DFT results

1. Ba2Pt6GaB (R-3m): r²SCAN average Bader charge of Ba 1.32 e, average Bader charge of Pt -0.57 e, average Bader charge of Ga 0.56 e, average Bader charge of B 0.24 e
2. CaMgZnIn (F-43m): r²SCAN average Bader charge of Ca 1.27 e, average Bader charge of Mg 1.44 e, average Bader charge of Zn -1.05 e, average Bader charge of In -1.65 e
3. V2CoIr9 (P4/mmm): r²SCAN average Bader charge of V 1.41 e, average Bader charge of Co 0.63 e, average Bader charge of Ir -0.38 e
4. RbCuPuCl5 (C2/c): r²SCAN+U average Bader charge of Rb 0.89 e, average Bader charge of Cu 0.69 e, average Bader charge of Pu 2.04 e, average Bader charge of Cl -0.72 e